Computed values

r2SCAN predicts that BaMg2IrIn (P4/mmm) has an ε′(633 nm) of 13 and an ε_2 at 633 nm of 11.
r2SCAN gives Cs2Pa3ReO12 (R-3m, No. 166) a m*_DOS (electrons) of 18 m_0, an effective density of states in the conduction band at 300 K of 1.9e+21 cm^-3, an energy distance from the lowest conduction band to the next of 0.00 eV, a hole effective mass m_h* of 3.0 m_0, a valence band DOS mass of 2.6 m_0 and an effective density of states in the valence band at 300 K of 1.1e+20 cm^-3.
r2SCAN predicts that Rb2RhU3O12 (R-3m, No. 166) has a V/N of 17.7 Å3/atom.
r2SCAN+rVV10 gives PbSe3 (Pnma) a computed band gap with SOC of 0.00 eV.
r2SCAN predicts that Tb3Co2Ge4 (C2/m) has a N_5d(E_F) of Tb in states/(eV·Tb atom) of 0.54, a N_3d(E_F) of Co in states/(eV·Co atom) of 0.74, a N_4s(E_F) of Ge in states/(eV·Ge atom) of 0.020 and a N_4p(E_F) of Ge in states/(eV·Ge atom) of 0.19.
r2SCAN predicts that Zr3CoGe2 (Pnma, No. 62) has an electronic DOS at the Fermi energy of 0.53 per eV per atom.
r2SCAN+rVV10 shifted to the HSE06 gap gives NdAl3Br12 (P3_121, No. 152) (remark: 4f levels left out) an energy at which direct absorption first reaches 1 per micrometre of 4.64 eV, a computed onset energy in excess of the band gap E_g of 0.01 eV, an energy at which direct absorption first reaches 10 per micrometre of 5.60 eV, a direct absorption coefficient at 589 nm of 0.00 per μm and a η_max of an ideal 0.5 μm thick solar cell (direct transitions only) of 0.0 %.
r2SCAN predicts that LaNbRuGe2 (I-4m2, No. 119) has an electronic DOS at the Fermi energy of 0.66 per eV per atom.